Computed values

## GeS2 (germanium(IV) sulfide) (space group Ibam), (100) surface
r2SCAN+rVV10 results
surface energy: 0.13 J/m²

## FeRh4Ga5 (space group P4/mmm)
PBEsol+DMFT at 600 K with a fixed double counting, paramagnetic results
paramagnet's gap by DMFT: 0.0 eV
mass enhancement by DMFT: 1.78
electronic heat capacity coefficient γ by DMFT, per formula unit: 14.8 mJ/(mol K²)
largest instantaneous local moment along one axis by DMFT: 1.98 μB
lasting local moment by DMFT: 1.02 μB